| Compound | Method | Remark | Result |
|---|---|---|---|
| Si0.8Be0.2O1.8/4H-SiC insulator-semiconductor interface | r2SCAN with hybrid band edges | a learned potential made the glass; this method failed a lab check: barrier for electrons | electron barrier 2.762 eV |
| Fm-3m CsH(100) on Pm-3m Ca3SnO(100) | r2SCAN+rVV10 | - | work of separation 0.63 J/m²; shortest distance across 2.30 Å; interface dipole -1.79 eV |
| RhSi/Si (110) Schottky junction, with interfacial Au | DFT-r2SCAN | - | interface energy 1.09 J/m² |
| Ti2Ga on 6H-SiC(000-1) | DFT-r2SCAN | - | interface energy 1.02 J/m² |
| Nb3S4 (11-20) on GaGeTe (0001) | r2SCAN+rVV10 with HSE06 band edges | this method failed a lab check: a barrier's change between two metals on one substrate | electron barrier 0.25 eV; hole barrier 0.55 eV |
| TiRh3/AlN (000-1) Schottky junction | DFT-r2SCAN | - | interface energy 1.77 J/m² |
| Ti2AlC (0001) on top of AgSbF6 (110) | r2SCAN+rVV10 | - | shortest distance across 2.08 Å; interface dipole -1.01 eV |
| Pt2Si (100) on top of LaP (100) | r2SCAN+rVV10 | this method failed a lab check: work of separation | work of separation 1.82 J/m² |
| Tl (0001) on LaSb5O12 (10-11) | r2SCAN+rVV10 with HSE06 band edges | this method failed a lab check: a barrier's change between two metals on one substrate | electron barrier 1.22 eV; hole barrier 3.49 eV |
| TiNi3/c-BN (001) Schottky junction | r2SCAN with HSE06 band edges | this method failed its lab check | electron barrier 3.62 eV; hole barrier 2.16 eV |
| Rh (111)/Si-ended La2SiO5 (010) | r2SCAN+rVV10 with HSE06 band edges | - | electron barrier 2.71 eV |
| F-43m ZnTe(110) on Fm-3m NaI(100) | r2SCAN+rVV10 | - | work of separation 0.15 J/m²; shortest distance across 3.03 Å; interface dipole 0.50 eV |
| AgCd2GaS4 (100) with an InGaSb2 (100) [zincblende (110)] overlayer | r2SCAN+rVV10 with HSE06 band edges | - | valence offset (film less substrate) 1.46 eV; conduction offset (film less substrate) -0.66 eV |
| RuAl (110) on MoO3 (100) | r2SCAN+rVV10 with HSE06 band edges | this method failed a lab check: a barrier's change between two metals on one substrate | electron barrier 0.20 eV; hole barrier 3.00 eV |
| TaCr2/AlSb (001) Schottky junction | r2SCAN with HSE06 band edges | this method failed its lab check | electron barrier 1.11 eV; hole barrier 0.46 eV |
| single-layer h-BN/Ir (100) | r2SCAN+rVV10 | - | unrelaxed work of separation 0.486 J/m²; spacing 3.311 Å; work function of the contact 5.739 eV; change of vacuum level on adding the sheet -0.952 eV |